Computed values

We ran r2SCAN on disilicon dinitride oxide (Si<sub>2</sub>N<sub>2</sub>O) (Cmc2<sub>1</sub>) (sinoite structure, axes c < b < a, in shear on (001) along [010], other stresses relaxed) and found that its relative volume change at 21% shear strain is -2.2 %, its relative volume change at 22.8% shear strain is -2.3 %, its relative volume change at 23.2% shear strain is -2.3 %, its relative volume change at 23.6% shear strain is -2.3 %, its relative volume change at 24.1% shear strain is -2.2 % and its relative volume change at 24.5% shear strain is -3.3 %.
When an ordered alloy formed by replacing 1 out of every 8 Ga atoms with Mn in gallium arsenide (GaAs) (F-43m) (neutral Ga7MnAs8 cell of symmetry F-43m, in shear on (111) along [11-2], other stresses relaxed) is calculated with r2SCAN, the relative volume change at 21% shear strain is -1.2 %, the relative volume change at 24.5% shear strain is -1.7 %, the relative volume change at 28% shear strain is -2.2 %, the relative volume change at 31.5% shear strain is -2.9 %, the relative volume change at 33.3% shear strain is -3.4 % and the relative volume change at 35% shear strain is -3.9 %.